Simulation summary

Compound & Method & Remark & Reaction energy for separately adsorbed reactants and products [eV] \\
\hline
the reaction SiC* → C* + Si* on Ru(10-15) & RPBE//rev-vdW-DF2 & not checked against measurements & -0.97 \\
the reaction CH3CO* → CH2CO* + H* on Mo(110) & r²SCAN+rVV10//rev-vdW-DF2 & not checked against measurements & -0.27 \\